Formula  Space group  System  Functional  Heat of solution of As on Si's site [eV]  Heat of solution of As on Si's site at saturation [eV]  Change of volume by one atom of As on Si's site [Å³]  Binding energy of As on Si's site with a vacancy [eV]
C40 TiSi2  P6222  dilute As solute  r2SCAN  -0.30  0.23  2.1  0.26